Sc2Ta2Al3GaSi4 (C2); GGA-PBEsol (remark: doubtful: it includes the strain energy of another functional's geometry); mixing energy relative to ScTaGa2Si2 and ScTaAl2Si2 in the C2 structure: 2.044 meV per atom